{"formula": "gas-phase reaction GeH4 + HF → GeH3F + H2", "xc": "ωB97M-V//PBE0-D3(BJ)", "remark": "not checked against measurements; a structure keeps a stray imaginary mode; the barrier from the reactants' complex may be much higher", "activation enthalpy at 298 K (one step, from separated reactants) [kJ/mol]": 160.2, "Gibbs energy of activation at 298 K and 1 bar (one step, from separated reactants) [kJ/mol]": 193, "Gibbs energy of activation at 500 K and 1 bar (one step, from separated reactants) [kJ/mol]": 216, "Gibbs energy of activation at 700 K and 1 bar (one step, from separated reactants) [kJ/mol]": 239}
{"formula": "CuCl + SiH₄ → Cu(SiH₃) + HCl (silylation, gas phase)", "xc": "r²SCAN-D4//ωB97X-D3(BJ)", "remark": "not checked against measurements; the saddle lies below the separated products", "activation enthalpy at 298 K (from separated reactants, singlet path) [kJ/mol]": 37.7}
{"formula": "formation of Mo(SiH₃O)(OH)I₂ from MoO₂I₂ and SiH₄ via gas-phase addition", "xc": "PBE0-D3(BJ)//ωB97X-D3(BJ)", "remark": "not checked against measurements", "activation enthalpy at 298 K (from separated reactants, singlet path) [kJ/mol]": 156.1}
{"formula": "gas-phase protolytic ligand exchange between MoCl₄ and (CH₃)₂NNH₂ forming Mo(CH₃N(CH₃)NH)Cl₃ and HCl", "xc": "PW6B95-D3(BJ)//ωB97X-D3(BJ)", "remark": "the same calculation in ωB97M-V missed its lab check on activation energies; the saddle lies below the separated products", "activation enthalpy at 298 K (from separated reactants, triplet path) [kJ/mol]": -27.4}